Simulation summary

| formula | symmetry | case | observed | method | remark | result |
|---|---|---|---|---|---|---|
| tetragonal CoNiCu | No. 107 | - | - | DFT (LDA) | - | density of electronic states g(E) within roughly 0.2 eV on either side of the Fermi level 0.939 states/eV per atom; average electron speed at the Fermi level 3.042 10⁵ m/s; degree of spin polarisation around E_F -60.39 %; largest local spin magnetic moment μ_spin 1.475 Bohr magnetons |
| CdZnO2 | P4/mmm | at 6 GPa | - | revTPSS | - | density of electronic states g(E) within roughly 0.2 eV on either side of the Fermi level 0.075 states/eV per atom |
| monoclinic AuAg3Sn4 | No. 12 | lattice parameters set to AuCu3Sn4 values | - | DFT-PBEsol | - | density of electronic states g(E) within roughly 0.2 eV on either side of the Fermi level 0.290 states/eV per atom |
| tetragonal Ga3Al | No. 139 | at 16 GPa | - | DFT (LDA) | - | density of electronic states g(E) within roughly 0.2 eV on either side of the Fermi level 0.362 states/eV per atom |
| tetragonal TaSi2 | No. 139 | - | - | DFT (LDA) | - | density of electronic states g(E) within roughly 0.2 eV on either side of the Fermi level 0.286 states/eV per atom |
| MoAs | P63/mmc | - | - | r²SCAN+rVV10 | - | density of electronic states g(E) within roughly 0.2 eV on either side of the Fermi level 0.458 states/eV per atom; average electron speed at the Fermi level 5.693 10⁵ m/s |
| fcc Fe | No. 225 | - | Young's modulus 120 GPa (austenite (fcc), 1185 K, dynamic technique), C11 154 GPa (γ (fcc), single crystal, 1428 K, adiabatic, approximate); Fe (Im-3m): shear modulus 81.6 GPa (293 K, soft) | DFT-PBE | not the ground state | density of electronic states g(E) within roughly 0.2 eV on either side of the Fermi level 1.478 states/eV per atom; average electron speed at the Fermi level 3.755 10⁵ m/s; degree of spin polarisation around E_F 15.23 %; G_Hill 139.2 GPa; E_VRH 342.2 GPa; C11 334.8 GPa |
| tetragonal Sr2BiNbO6 | No. 123 | - | - | vdW-DF-C09 | - | density of electronic states g(E) within roughly 0.2 eV on either side of the Fermi level 0.124 states/eV per atom |
| HfAgGe | I4/mmm | - | - | DFT-PBEsol | - | density of electronic states g(E) within roughly 0.2 eV on either side of the Fermi level 0.254 states/eV per atom |
| cubic Sr2MgReO6 | No. 225 | - | - | WC | - | density of electronic states g(E) within roughly 0.2 eV on either side of the Fermi level 0.393 states/eV per atom; degree of spin polarisation around E_F 60.34 %; largest local spin magnetic moment μ_spin 0.386 Bohr magnetons |
| cubic MgEu | No. 221 | -3% strain applied along the [001] axis | - | DFT-PBE | doubtful | density of electronic states g(E) within roughly 0.2 eV on either side of the Fermi level 1.637 states/eV per atom; degree of spin polarisation around E_F 56.36 % |
| trigonal TiMoS2Se2 | No. 156 | -0.5% strain applied along the [1-100] axis | - | vdW-DF-cx | doubtful | density of electronic states g(E) within roughly 0.2 eV on either side of the Fermi level 0.212 states/eV per atom |